(111) surface of TiN with a full NH overlayer where the next nitrogen layer would lie, C atom (in C6H18N3Zr; bonded to 3 H and N; one of 6 alike) of the adsorbed product of the step N-H* + Zr(NMe2)4 → N-Zr(NMe2)3* + HNMe2, surface coverage 1.08 nm⁻² by RPBE ΔSCF on r2SCAN+rVV10 geometries (remark: its lab check passed, but had no case like this; an idealized termination; the product may have lower forms; the hole is probably overscreened in this small cell) -> C 1s core-level binding energy (CLBE, Fermi-level reference, aligned to one measured peak) 286.06 eV
amorphous Si3N4 surface with 4.3 NH2 and 4.3 NH groups per nm², C atom (in C11H20O2; bonded to 4 C; C-C 1.52 to 1.54 Å) of reacted 2,2,6,6-tetramethyl-3,5-heptanedione (enol) (inserted into a surface Si-N bond), surface coverage 0.43 nm⁻² by HSE06 ΔSCF on r2SCAN+rVV10 geometries (remark: its lab check passed, but had no case like this; one small patch, and a learned potential made the glass; the surface is metastable, as it has a lower form; other products may be lower) -> binding energy Eb of the carbon 1s level with respect to the vacuum level of the surface without adsorbates (calibrated to one measured line) 289.78 eV
clean Ru(0001), C atom (bonded to H, O and 2 C; C-O 1.43 Å, C-C 1.51 to 1.52 Å; one of 3 alike) of intact adsorbed Hf(OiPr)4, surface coverage 0.63 nm⁻² by PBEsol ΔSCF on r2SCAN+rVV10 geometries (remark: its lab check passed, but had no case like this) -> C 1s core-level binding energy (CLBE, Fermi-level reference, aligned to one measured peak) 286.21 eV
La2O3(0001) (hexagonal, hydroxylated, 10.0 OH/nm²), C atom (in C7H12NOZr; bonded to H, 2 C and Zr; one of 5 alike) of the adsorbed product of the step O-Zr(C5H5)(NMe2)2* + H2O → O-Zr(C5H5)(NMe2)(OH)* + HNMe2 (earlier: ZrCp(NMe2)3 binds at O-H and loses NMe2 as HNMe2), surface coverage 0.83 nm⁻² by HSE06 ΔSCF on r2SCAN+rVV10 geometries (remark: its lab check passed, but had no case like this; one of several forms of this termination; the surface is metastable, as it has a lower form; the product may have lower forms; a little less sure, as it converged slowly) -> binding energy Eb of the carbon 1s level with respect to the vacuum level of the surface without adsorbates (calibrated to one measured line) 288.21 eV
α-cristobalite SiO2(101) slab carrying 4.9 OCH3 per nm² of surface, C atom (in CO; bonded to O, and to O and C of the surface) of reacted CO (turned into C2H3O (with CH3 from the slab, on O)), surface coverage 0.61 nm⁻² by PBEsol ΔSCF on r2SCAN+rVV10 geometries (remark: its lab check passed, but had no case like this; other products may be lower; less sure, as electrons probably drifted into a level that the hole pulls down) -> binding energy Eb of the carbon 1s level with respect to the vacuum level of the surface without adsorbates (calibrated to one measured line) 293.61 eV
Si(100)-(2×1):H with H–Si–Si–H dimers, C atom (in C9H17N2Zr; bonded to H, 2 C and Zr; one of 5 alike) of the adsorbed product of the step Si-H* + ZrCp(NMe2)3 → Si-Zr(C5H5)(NMe2)2* + HNMe2, surface coverage 0.85 nm⁻² by r2SCAN ΔSCF on r2SCAN+rVV10 geometries (remark: its lab check passed, but had no case like this; the product may have lower forms) -> binding energy Eb of the carbon 1s level with respect to the vacuum level of the surface without adsorbates (calibrated to one measured line) 289.70 eV
p(2×1)-O/Mo(110) (0.5 ML, threefold hollow), C atom (bonded to 2 H, N and C; one of 4 alike) of intact adsorbed Hf(NEtMe)4, surface coverage 0.55 nm⁻² by PBEsol ΔSCF on r2SCAN+rVV10 geometries (remark: its lab check passed, but had no case like this; at best metastable, as a reacted form is lower) -> C 1s core-level binding energy (CLBE, Fermi-level reference, aligned to one measured peak) 284.85 eV
hydroxylated (001) surface of anatase TiO2 with 4.7 terminal OH groups per nm², C atom (in C2H6Ga; bonded to 3 H and Ga; one of 2 alike) of the adsorbed product of the step O-H* + GaMe3 → O-GaMe2* + CH4, surface coverage 0.78 nm⁻² by r2SCAN ΔSCF on r2SCAN+rVV10 geometries (remark: its lab check passed, but had no case like this; the real surface's full reconstruction is left out; the product may have lower forms) -> binding energy Eb of the carbon 1s level with respect to the vacuum level of the surface without adsorbates (calibrated to one measured line) 288.64 eV
bare θ-TaN(0001), ending in Ta, C atom (in C3H7O; bonded to H, O and 2 C) of reacted iPrOH (split into C3H7O (on Ta) and H (on Ta)), coverage 1.12 per nm² by PBEsol ΔSCF on r2SCAN+rVV10 geometries (remark: its lab check passed, but had no case like this; the surface is metastable, as it has a lower form; other products may be lower) -> C 1s core-level binding energy (CLBE, Fermi-level reference, aligned to one measured peak) 286.55 eV
clean Ta(110), C atom (in C2H5Zn; bonded to 3 H and C) of reacted ZnEt2 (split into C2H5Zn (on Ta) and C2H5 (on Ta)), surface coverage 0.81 nm⁻² by r2SCAN ΔSCF on r2SCAN+rVV10 geometries (remark: its lab check passed, but had no case like this; other products may be lower; a charge-transfer final state, so the main line may lie higher) -> C 1s core-level binding energy (CLBE, Fermi-level reference, aligned to one measured peak) 284.31 eV
AlN(10-10) slab with each top Al terminated by a single OH and each top N by a single H, C atom (bonded to 3 H and N; one of 8 alike) of intact adsorbed Hf(NMe2)4, surface coverage 1.08 nm⁻² by r2SCAN ΔSCF on r2SCAN+rVV10 geometries (remark: its lab check passed, but had no case like this; the surface is metastable, as it has a lower form; at best metastable, as a reacted form is lower) -> binding energy Eb of the carbon 1s level with respect to the vacuum level of the surface without adsorbates (calibrated to one measured line) 289.96 eV
bare (010) surface of NiSi (space group Pnma, b < a and b < c), C atom (bonded to H, 2 C and Zr; one of 5 alike) of intact adsorbed ZrCp(NMe2)3, surface coverage 0.44 nm⁻² by PBEsol ΔSCF on r2SCAN+rVV10 geometries (remark: its lab check passed, but had no case like this; the thin slab distorts; the surface is metastable, as it has a lower form; partly dissociated, with a bond stretched by over 18%; a charge-transfer final state, so the main line may lie higher) -> C 1s core-level binding energy (CLBE, Fermi-level reference, aligned to one measured peak) 284.90 eV